Calculated properties

Task: estimate the HSE06 ΔSCF on r2SCAN+rVV10 geometries result for a surface Hf atom (bonded to 7 O, and to Cl of the adsorbate; 2.0 Å below the adsorbate-free surface's top heavy atom) beside intact adsorbed Si2Cl6 on monoclinic HfO₂(1̄11) hydroxylated to 2.3 bridged and 2.3 terminal OH groups/nm² (θ = 0.76 nm⁻²) (remark: its lab check passed, but had no case like this; partly dissociated, with a bond stretched by over 18%; at best metastable, as a reacted form is lower; less sure for a transition metal in a compound).
Answer: core-level Hf 4f7/2 binding-energy shift (relative to the substrate's own line) 0.26 eV